{"compound": "orthorhombic W2AlB2", "space_group": "Cmmm", "method": "r2SCAN", "volume [Å³ per atom]": 11}
{"compound": "Ta4Re3Pd", "space_group": "P4/mmm", "method": "r2SCAN", "volume [Å³ per atom]": 16}